Simulation summary

GGA-PBE predicts that SrLaCoO4 (#63) has a volume of 13 Å³ per atom.
PET-OMat-S (machine-learned potential) gives Zr2TaMoC4 (C2/m) (+1.5% biaxial strain in the (100) plane) a volume of 12 Å³ per atom.
PET-OMat-S (machine-learned potential) gives L12 PdAu3 (+1.5% uniaxial strain along [001]) a volume of 17 Å³ per atom.
GGA-PBE gives BaCaYPO6 (#216) a volume of 13 Å³ per atom.